Compound & Space group & Case & measured & Theory & Remark & Direction-averaged hole mass m_h (harmonic mean) [m_e] \\
\hline
CCl3F3Si & C2/m & at 1 GPa & - & rVV10 & - & 2.196 \\
ramsdellite TiO2 & Pnma & - & TiO2 (anatase, I41/amd): hole mass 0.8 m_e (298 K) & vdW-DF-cx & - & 1.696 \\
lead(II) metavanadate (PbV2O6) & P-31m, #162 & - & - & r2SCAN & - & 0.596 \\
B5PAs2Sb2 & I-4m2, #119 & - & - & WC & - & 0.233 \\
krypton (Kr) & P6_3/mmc, #194 & ε_[1-100] = -1%, uniaxial & - & HSE06+D3 & doubtful: two programs disagree under rVV10 & 3.068 \\
ordered Ba0.5Sr0.5Tl2O2 & P2/m, #10 & - & - & rVV10 & doubtful & 0.794 \\
KNaSr2Cl6 & R3 & +2.25% uniaxial strain along [11-20], other dimensions held & - & r2SCAN & doubtful & 1.731 \\
C26H12S8 & P-1, #2 & - & - & TASK & doubtful & 1.236 \\